Computed values

[HSE06] wurtzite AlN (P63mc), Ge on Al's site next to Y on Al's site, charge 0, spin 1/2, about C1 symmetry, nucleus: N with 2 Al at 1.83 to 1.84 Å, 1 Ge at 1.91 Å and 1 Y at 2.19 Å, 1.91 Å from the atom with the most spin (remark: this charge is never the stable one): ¹⁴N isotropic hyperfine coupling constant = 44.6 MHz, ¹⁴N anisotropic hyperfine constant b (A∥ = a + 2b) = 5.99 MHz, spin density integrated over the atom's Voronoi cell = 0.126 electrons, N_s↑ − N_s↓ in the atom's PAW sphere = 0.015 electrons, p-orbital spin population in the atom's PAW sphere = 0.076 electrons